- Sc2Mg2Cu2AuZn (space group P-4m2): DFT-r2SCAN mean Bader basin volume (Sc) 11.4 Å³, mean Bader basin volume (Mg) 6.0 Å³, mean Bader basin volume (Cu) 22.7 Å³, mean Bader basin volume (Au) 30.4 Å³, mean Bader basin volume (Zn) 25.2 Å³
- BiMnPaO6 (space group P312, no. 149): r2SCAN+U electron density of states mass 8.4 m_e, effective density of conduction states at 300 K 6.1e+20 per cm³, distance to the next conduction band of its spin 0.00 eV, hole mass 1.5 m_e, hole density of states mass 1.4 m_e, effective density of valence states at 300 K 4.2e+19 per cm³